{"formula": "wz-GaN with a cation-site Gd concentration of 8.33%", "case": "(0001) film, -3% epitaxial strain, one Ga₄₄Gd₄N₄₈ SQS supercell, single-domain state", "xc": "r2SCAN+rVV10", "remark": "not checked against measurements", "elastic constant C11 [GPa]": 355, "elastic constant C12 [GPa]": 171, "elastic constant C13 [GPa]": 125, "elastic constant C33 [GPa]": 392, "elastic constant C44 [GPa]": 74}
{"formula": "polar orthorhombic (Pca21) HfO2 with La on 3.12% of the cation sites and Nb on 3.12% of the cation sites", "case": "stress-free, one quasi-random Hf30LaNbO64 cell, single domain, axis 1 the long one and 3 along the polarization as counted from fluorite", "xc": "r2SCAN", "remark": "not checked against measurements", "elastic constant C11 [GPa]": 354, "elastic constant C22 [GPa]": 404, "elastic constant C33 [GPa]": 392, "elastic constant C23 [GPa]": 132, "elastic constant C13 [GPa]": 103, "elastic constant C12 [GPa]": 138}
{"formula": "wz-GaN with a cation-site Lu concentration of 33.3%", "case": "fully relaxed, single Ga₃₂Lu₁₆N₄₈ SQS, single domain", "xc": "r2SCAN", "remark": "not checked against measurements", "elastic constant C11 [GPa]": 259, "elastic constant C12 [GPa]": 130, "elastic constant C13 [GPa]": 118, "elastic constant C33 [GPa]": 225, "elastic constant C44 [GPa]": 71}
{"formula": "polar orthorhombic (Pca21) HfO2 with uncompensated vacancies on 3.12% of the O sites", "case": "(111) film at +2% biaxial strain, Hf32O62 cell, single domain, axis 1 the long one and 3 along the polarization as counted from fluorite", "xc": "LDA", "remark": "not checked against measurements", "elastic constant C11 [GPa]": 367, "elastic constant C22 [GPa]": 385, "elastic constant C33 [GPa]": 363, "elastic constant C23 [GPa]": 120, "elastic constant C13 [GPa]": 107, "elastic constant C12 [GPa]": 138}
{"formula": "wz-Al₀.₆₇Sc₀.₃₃N with a cation-site Gd concentration of 16.7%", "case": "fully relaxed, single Al₂₄Sc₁₆Gd₈N₄₈ SQS, single domain", "xc": "r2SCAN+rVV10", "remark": "not checked against measurements", "elastic constant C11 [GPa]": 248, "elastic constant C12 [GPa]": 145, "elastic constant C13 [GPa]": 128, "elastic constant C33 [GPa]": 179, "elastic constant C44 [GPa]": 89}
{"formula": "polar orthorhombic (Pca21) ZrO2 with Ce on 18.8% of the cation sites", "case": "stress-free, one quasi-random Zr26Ce6O64 cell, single domain, axis 1 the long one and 3 along the polarization as counted from fluorite", "xc": "HSE06", "remark": "not checked against measurements", "elastic constant C11 [GPa]": 308, "elastic constant C22 [GPa]": 398, "elastic constant C33 [GPa]": 396, "elastic constant C23 [GPa]": 142, "elastic constant C13 [GPa]": 103, "elastic constant C12 [GPa]": 129}
{"formula": "wz-AlN with a cation-site Lu concentration of 33.3%", "case": "(0001) film, +3% epitaxial strain, one Al₃₂Lu₁₆N₄₈ SQS supercell, single-domain state", "xc": "r2SCAN", "remark": "not checked against measurements", "elastic constant C11 [GPa]": 255, "elastic constant C12 [GPa]": 114, "elastic constant C13 [GPa]": 117, "elastic constant C33 [GPa]": 185, "elastic constant C44 [GPa]": 107}
{"formula": "wz-AlN:Ca,Si with 16.7% Ca and 16.7% Si as percentages of all cation sites", "case": "(0001) film, -3% epitaxial strain, one Al₃₂Ca₈Si₈N₄₈ SQS supercell, single-domain state", "xc": "r2SCAN", "remark": "not checked against measurements", "elastic constant C11 [GPa]": 348, "elastic constant C12 [GPa]": 155, "elastic constant C13 [GPa]": 100, "elastic constant C33 [GPa]": 332, "elastic constant C44 [GPa]": 80}